Calculated properties

According to the Bethe-Salpeter equation (on r²SCAN's bands, from HSE06's gap), Hf3GeO8 (I-42m, no. 121) (gap: HSE06) has an excitation energy of the lowest bright exciton (using the HSE06 band gap) of 5.98 eV.
At the the Bethe-Salpeter equation (on r²SCAN's bands, from HSE06's gap) level, K2ZnGe2O6 (C2221) (gap: HSE06) shows an excitation energy of the lowest bright exciton (using the HSE06 band gap) of 4.13 eV.
At the the Bethe-Salpeter equation (on r²SCAN's bands, from HSE06's gap) level, Mg3SeS2 (Cc, no. 9) (gap: HSE06) shows an excitation energy of the lowest bright exciton (using the HSE06 band gap) of 3.90 eV.
At the the Bethe-Salpeter equation (on r²SCAN's bands, from HSE06's gap) level, Zn(NH3)CO3 (Pna21, no. 33) (gap: HSE06) shows an excitation energy of the lowest bright exciton (using the HSE06 band gap) of 5.58 eV.
According to the Bethe-Salpeter equation (on r²SCAN's bands, from HSE06's gap), Mg2Ge3O8 (C2/m, no. 12) (gap: HSE06) has an excitation energy of the lowest bright exciton (using the HSE06 band gap) of 5.15 eV.
According to the Bethe-Salpeter equation (on r²SCAN's bands, from HSE06's gap), Sr2CuO2Cl (R-3m, no. 166) (gap: HSE06) has an excitation energy of the lowest bright exciton (using the HSE06 band gap) of 2.97 eV.
At the the Bethe-Salpeter equation (on r²SCAN's bands, from HSE06's gap) level, Ba3Te2O9 (P63/mmc, no. 194) (gap: HSE06) shows an excitation energy of the lowest bright exciton (using the HSE06 band gap) of 4.28 eV.
According to the Bethe-Salpeter equation (on r²SCAN's bands, from HSE06's gap), zircon-type lutetium orthovanadate (I41/amd, no. 141) (gap: HSE06) has an excitation energy of the lowest bright exciton (using the HSE06 band gap) of 3.56 eV.
According to the Bethe-Salpeter equation (on r²SCAN's bands, from HSE06's gap), the potassium bismuth oxide K4Bi2O5 (P-1, no. 2) (gap: HSE06) has an excitation energy of the lowest bright exciton (using the HSE06 band gap) of 2.69 eV.
At the the Bethe-Salpeter equation (on r²SCAN's bands, from HSE06's gap) level, Li2CuPS4 (I-4, no. 82) (gap: HSE06) shows an excitation energy of the lowest bright exciton (using the HSE06 band gap) of 3.08 eV.
According to the Bethe-Salpeter equation (on r²SCAN's bands, from HSE06's gap), Ba2OTe (P4/nmm, no. 129) (gap: HSE06) has an excitation energy of the lowest bright exciton (using the HSE06 band gap) of 2.57 eV.
At the the Bethe-Salpeter equation (on r²SCAN's bands, from HSE06's gap) level, Li5SbO5 (C2/m) (gap: HSE06) shows an excitation energy of the lowest bright exciton (using the HSE06 band gap) of 4.32 eV.